DFT results

When MgSn2O3 in C2/m (-2% biaxial strain in the (001) plane) is calculated with DSH, the calculated band-gap energy is 2.55 eV.
When Ba2RuBiO6 in Fm-3m is calculated with PBEsol+DMFT (remark: not the ground state), the largest long-lived d-shell local moment in the paramagnetic state is 2.472 μB and the largest instantaneous d-shell moment m_inst is 2.775 μB.
We ran PBEsol on Pd8Al in I4/mmm and found that its volume is 14.4 Å³ per atom.
When In4NPBi2 in P3m1 (at 2 GPa) is calculated with PET-OMAD-S (machine-learned potential), the volume is 24.3 Å³ per atom.
When BaCa3Rh6Cu2 in R3m is calculated with optB88-vdW, the calculated band-gap energy is 0.00 eV.
When Zn2PtO4 in Imma (Imma order with 46% unlike pairs) is calculated with r2SCAN, the crystal density is 8.110 g/cm3, the average nearest-neighbor distance ⟨d_NN⟩ is 1.958 Å, the lattice parameter a is 6.403 Å, the unit-cell parameter b is 6.472 Å and the unit-cell parameter c is 7.706 Å.
We ran MACE-MPA-0 (machine-learned potential) on TaMn2AlB4 in Pmmm and found that its volume is 9.3 Å³ per atom.
When B2 CaO is calculated with PBEsol, the m_e* is 0.58 m0. Measurements on CaO (phase not stated) find an electron mass of 0.5 m_e (700 K, Hall mobility).
When PrCoSi in P4/nmm is calculated with PBEsol, the magnetization M is 0.62 μB/atom.
We ran mTASK on Mg2SnO4 in C2/m and found that its strong-absorption onset (α = 10 μm⁻¹) is 5.870 eV, its optical reflectivity at a wavelength of 589 nm is 6.275 %, its index of refraction n for 589 nm light is 1.668, its extinction coefficient at 589 nm is 0.000, its index of refraction n for 193 nm light is 1.890 and its extinction coefficient at 193 nm is 0.227.
We ran MACE-MPA-0 (machine-learned potential) on CuAl2-type FeGe2 (+3% uniaxial strain along [100]) and found that its volume is 14.9 Å³ per atom.
When ReFeCoGe in F-43m is calculated with PBEsol, the magnetization M is 0.87 μB/atom.
We ran PBEsol+DMFT on CrCoPt6 in P4mm (-1% biaxial strain in the (001) plane) and found that its calculated band-gap energy is 0.00 eV.
When C38H40Cl6N6O2S2 in P-1 (at 2 GPa) is calculated with rVV10, the longest N bond length in the first coordination shell is 1.465 Å and the relative change in volume ΔV/V_0 is -10.05 %.
When K2SiAs2 in Ibam is calculated with PBEsol, the bulk modulus is 23 GPa.
When NaBaTeF in P4/nmm is calculated with PET-MAD-S 1.6+D3(BJ) (machine-learned potential), the VRH shear modulus G is 18.55 GPa, the isotropic Young's modulus in the Voigt–Reuss–Hill (VRH) scheme is 46.97 GPa, the c11 is 67.06 GPa, the c12 is 12.16 GPa, the c13 is 25.69 GPa and the c33 is 42.19 GPa.